DFT results

1. low-density a-InGaZnO4 (ρ = 4.75 g/cm³), O atom (bonded to 1 In, 1 Ga and 1 Zn; 3.31 Å from the defect) at an O vacancy (charge +2; the missing O was bonded to 2 In and 1 Ga; nearest metals In at 2.1 Å, In at 2.3 Å, Ga at 2.7 Å, Ga at 3.3 Å and Ga at 3.9 Å): r2SCAN (remark: not checked against measurements; a learned potential made the glass; without the cell's charged background, about 0.2 eV higher per unit of positive charge; with the core hole its sign may differ) initial-state O 1s binding-energy shift (relative to its element's mean in the defect-free film) 0.41 eV, initial-state O 1s binding-energy shift (relative to the same atom without the defect) 0.17 eV